First-principles data

* wurtzite gallium nitride (#186), Zn–vacancy complex (Zn$_{\mathrm{Ga}}$–Vac$_{\mathrm{Ga}}$), net spin 2 μB at charge -2 and 1 μB at charge -3, in a metastable form at charge -3: DFT-r2SCAN (remark: the pair isn't bound at some charges; from an extrapolated curve; such barriers missed their lab check, and real ones can be far lower) classical electron-capture energy barrier from the crossing of the configuration-coordinate curves, initial charge -2 0.01 eV, classical hole-capture energy barrier from the crossing of the configuration-coordinate curves, initial charge -3 2.02 eV
* zinc-blende gallium arsenide, Fe-on-Ga substitution (Fe$_{\mathrm{Ga}}$), net spin 5 μB at charge 0 and 4 μB at charge -1: HISS (remark: such barriers missed their lab check, and real ones can be far lower) classical hole-capture energy barrier from the crossing of the configuration-coordinate curves, initial charge -1 0.01 eV, E$_b$ (Marcus), hole capture, q = -1 0.01 eV
* anatase (titanium dioxide), Co-on-Ti substitution (Co$_{\mathrm{Ti}}$), net spin 4 μB at charge -1 and 3 μB at charge -2: DD-r2SCAN (remark: from an extrapolated curve; such barriers missed their lab check, and real ones can be far lower) classical electron-capture energy barrier from the crossing of the configuration-coordinate curves, initial charge -1 0.12 eV
* cassiterite (tin dioxide), Bi-on-Sn substitution (Bi$_{\mathrm{Sn}}$), net spin 0 μB at charge +1 and 1 μB at charge 0: HISS (remark: from an extrapolated curve; such barriers missed their lab check, and real ones can be far lower) classical electron-capture energy barrier from the crossing of the configuration-coordinate curves, initial charge +1 0.00 eV, Marcus barrier for conduction-band electron capture by the +1 charge state 0.00 eV, E$_b$ (Marcus), hole capture, q = 0 0.82 eV
* 4H-silicon carbide (#186), vacancy–H complex (Vac$_{\mathrm{C}}$–H$_{\mathrm{i}}$), on the hexagonal site of C, net spin 1 μB at charge +2 and 0 μB at charge +1, in a metastable form at charge +1: HISS (remark: one charge is never the lowest (negative U); such barriers missed their lab check, and real ones can be far lower) classical hole-capture energy barrier from the crossing of the configuration-coordinate curves, initial charge +1 0.04 eV, E$_b$ (Marcus), hole capture, q = +1 0.06 eV
* ordered Hf$_{0.5}$Zr$_{0.5}$O$_2$ (#7), Sb-on-Hf substitution (Sb$_{\mathrm{Hf}}$), net spin 1 μB at charge -2 and 0 μB at charge -3, in a metastable form at charge -2: DFT-r2SCAN (remark: one charge is never the lowest (negative U); the same atoms are lower as another defect; such barriers missed their lab check, and real ones can be far lower) classical electron-capture energy barrier from the crossing of the configuration-coordinate curves, initial charge -2 0.03 eV, Marcus barrier for conduction-band electron capture by the -2 charge state 0.01 eV
* cubic boron arsenide (F-43m, #216), copper atom occupying a boron lattice site, spin magnetic moments of 2 and 1 μB in charge states 0 and -1, respectively: HISS (remark: the spin is unsure; from an extrapolated curve; such barriers missed their lab check, and real ones can be far lower) classical hole-capture energy barrier from the crossing of the configuration-coordinate curves, initial charge -1 0.68 eV
* bixbyite indium(III) oxide (#206), Rh-on-In substitution (Rh$_{\mathrm{In}}$), on the In site with 6 O neighbours at a mean 2.18 Å, net spin 2 μB at charge +2 and 1 μB at charge +1: DFT-r2SCAN (remark: the carrier changes its orbital on the way; from an extrapolated curve; such barriers missed their lab check, and real ones can be far lower) classical electron-capture energy barrier from the crossing of the configuration-coordinate curves, initial charge +2 0.33 eV
* InGaZnO4 (P2/m), N on O's site next to a vacancy of Zn, with its cations ordered, on the O site with 2 Ga + 2 Zn neighbours at a mean 1.99 Å, net spin 2 μB at charge +1 and 1 μB at charge 0: HISS (remark: one charge is never the lowest (negative U); such barriers missed their lab check, and real ones can be far lower) classical electron-capture energy barrier from the crossing of the configuration-coordinate curves, initial charge +1 0.03 eV, Marcus barrier for conduction-band electron capture by the +1 charge state 0.03 eV, classical hole-capture energy barrier from the crossing of the configuration-coordinate curves, initial charge 0 0.39 eV, E$_b$ (Marcus), hole capture, q = 0 0.28 eV
* tetragonal SrTiO3 (I4/mcm), Ag on Ti's site, net spin 1 μB at charge -2 and 0 μB at charge -3: DFT-HSE06 (remark: depends on the cell's size; may include a distortion of the host itself; such barriers missed their lab check, and real ones can be far lower) classical electron-capture energy barrier from the crossing of the configuration-coordinate curves, initial charge -2 0.01 eV, Marcus barrier for conduction-band electron capture by the -2 charge state 0.00 eV, E$_b$ (Marcus), hole capture, q = -3 0.29 eV
* diamond-cubic germanium, P-vacancy complex (P$_{\mathrm{Ge}}$–Vac$_{\mathrm{Ge}}$), net spin 1 μB at charge -2 and 0 μB at charge -3: DD-r2SCAN (remark: less sure for a partly filled level; from an extrapolated curve; such barriers missed their lab check, and real ones can be far lower) classical hole-capture energy barrier from the crossing of the configuration-coordinate curves, initial charge -3 1.91 eV
* monoclinic HfO2 (P21/c), Al on Hf's site next to Al on Hf's site, net spin 0 μB at charge 0 and 1 μB at charge -1, in a metastable form at charge -1: DFT-r2SCAN (remark: one charge is never the lowest (negative U); the host also self-traps holes; such barriers missed their lab check, and real ones can be far lower) classical hole-capture energy barrier from the crossing of the configuration-coordinate curves, initial charge -1 0.24 eV
* alpha-aluminum oxide, Au-on-Al substitution (Au$_{\mathrm{Al}}$), net spin 0 μB at charge +2 and 1 μB at charge +1: HISS (remark: such barriers missed their lab check, and real ones can be far lower) classical hole-capture energy barrier from the crossing of the configuration-coordinate curves, initial charge +1 0.15 eV, E$_b$ (Marcus), hole capture, q = +1 0.10 eV
* beta-Ga2O3 (C2/m), N on O's site next to a vacancy of O, on the O site with 3 Ga neighbours at a mean 1.91 Å and the O site with 4 Ga neighbours at a mean 2.01 Å, net spin 0 μB at charge +1 and 1 μB at charge 0, in a metastable form at charge +1: DFT-r2SCAN (remark: one charge is never the lowest (negative U); one vibration describes it poorly; the host also self-traps holes; such barriers missed their lab check, and real ones can be far lower) classical hole-capture energy barrier from the crossing of the configuration-coordinate curves, initial charge 0 0.23 eV
* diamond cubic silicon (#227), substitutional O impurity (O$_{\mathrm{Si}}$), net spin 1 μB at charge +1 and 0 μB at charge 0: DD-r2SCAN (remark: it has rearranged away from the named sites; a lower electronic state was found; such barriers missed their lab check, and real ones can be far lower) classical hole-capture energy barrier from the crossing of the configuration-coordinate curves, initial charge 0 0.08 eV
* baddeleyite (zirconium dioxide), Pd-on-Zr substitution (Pd$_{\mathrm{Zr}}$), net spin 0 μB at charge -2 and 1 μB at charge -3: DFT-HSE06 (remark: such barriers missed their lab check, and real ones can be far lower) classical electron-capture energy barrier from the crossing of the configuration-coordinate curves, initial charge -2 0.01 eV, Marcus barrier for conduction-band electron capture by the -2 charge state 0.01 eV
* wurtzite AlN (P63mc), Ti on Al's site next to interstitial H, net spin 0 μB at charge +2 and 1 μB at charge +1, in a metastable form at charge +1: DFT-r2SCAN (remark: one charge is never the lowest (negative U); the pair isn't bound at some charges; from an extrapolated curve; such barriers missed their lab check, and real ones can be far lower) classical electron-capture energy barrier from the crossing of the configuration-coordinate curves, initial charge +2 0.72 eV
* α-quartz silica (#154), Zr–vacancy complex (Zr$_{\mathrm{Si}}$–Vac$_{\mathrm{Si}}$), net spin 1 μB at charge -1 and 0 μB at charge -2: HISS (remark: the same atoms are lower as another defect; it has rearranged away from the named sites; from an extrapolated curve; such barriers missed their lab check, and real ones can be far lower) classical hole-capture energy barrier from the crossing of the configuration-coordinate curves, initial charge -2 1.98 eV
* cubic yttria (#206), interstitial O (O$_{\mathrm{i}}$), net spin 0 μB at charge 0 and 1 μB at charge -1, in a metastable form at charge 0: HISS (remark: a lower electronic state was found; one charge is never the lowest (negative U); one vibration describes it poorly; the host also self-traps holes; such barriers missed their lab check, and real ones can be far lower) classical hole-capture energy barrier from the crossing of the configuration-coordinate curves, initial charge -1 0.13 eV
* cubic gallium phosphide, Pd-on-Ga substitution (Pd$_{\mathrm{Ga}}$), net spin 2 μB at charge +1 and 3 μB at charge 0: DD-r2SCAN (remark: the spin is unsure; from an extrapolated curve; such barriers missed their lab check, and real ones can be far lower) classical hole-capture energy barrier from the crossing of the configuration-coordinate curves, initial charge 0 0.04 eV
* rutile germania (#136), N-on-O substitution (N$_{\mathrm{O}}$), net spin 1 μB at charge +2 and 0 μB at charge +1, in a metastable form at charge +2: DD-r2SCAN (remark: one charge is never the lowest (negative U); such barriers missed their lab check, and real ones can be far lower) classical electron-capture energy barrier from the crossing of the configuration-coordinate curves, initial charge +2 0.43 eV
* β-silicon nitride, C–vacancy complex (C$_{\mathrm{Si}}$–Vac$_{\mathrm{N}}$), on the N site with 3 Si neighbours at a mean 1.74 Å, net spin 1 μB at charge 0 and 0 μB at charge -1, in a metastable form at charge 0: HISS (remark: such barriers missed their lab check, and real ones can be far lower) classical electron-capture energy barrier from the crossing of the configuration-coordinate curves, initial charge 0 0.78 eV, Marcus barrier for conduction-band electron capture by the 0 charge state 0.36 eV, E$_b$ (Marcus), hole capture, q = -1 2.03 eV
* zinc-blende Si$_{0.5}$Ge$_{0.5}$, P–vacancy complex (P$_{\mathrm{Ge}}$–Vac$_{\mathrm{Si}}$), an ordered alloy, net spin 1 μB at charge 0 and 2 μB at charge -1: DFT-r2SCAN (remark: the spin is unsure; such barriers missed their lab check, and real ones can be far lower) classical electron-capture energy barrier from the crossing of the configuration-coordinate curves, initial charge 0 0.36 eV, Marcus barrier for conduction-band electron capture by the 0 charge state 0.47 eV, E$_b$ (Marcus), hole capture, q = -1 0.11 eV
* hafnon (hafnium silicate), Co-on-Hf substitution (Co$_{\mathrm{Hf}}$), net spin 4 μB at charge -1 and 3 μB at charge -2: DFT-r2SCAN (remark: a real capture probably passes through an excited state; from an extrapolated curve; such barriers missed their lab check, and real ones can be far lower) classical hole-capture energy barrier from the crossing of the configuration-coordinate curves, initial charge -2 0.59 eV
* hexagonal lanthana, Ni-on-La substitution (Ni$_{\mathrm{La}}$), net spin 2 μB at charge -1 and 1 μB at charge -2, in a metastable form at charge -2: DFT-HSE06 (remark: it has rearranged away from the named sites; one vibration describes it poorly; the host also self-traps holes; from an extrapolated curve; such barriers missed their lab check, and real ones can be far lower) classical hole-capture energy barrier from the crossing of the configuration-coordinate curves, initial charge -2 1.93 eV
* h-boron nitride, Mg-on-B substitution (Mg$_{\mathrm{B}}$), net spin 1 μB at charge 0 and 0 μB at charge -1: DD-r2SCAN (remark: it has rearranged away from the named sites; from an extrapolated curve; such barriers missed their lab check, and real ones can be far lower) classical hole-capture energy barrier from the crossing of the configuration-coordinate curves, initial charge -1 1.57 eV